Ag3CuBr4 (space group Pm-3m)
functional: r2SCAN+rVV10
ΔEf: -0.3 eV per atom

BrClTl₂ (space group #225)
functional: r2SCAN+rVV10
ΔEf: -1.1 eV per atom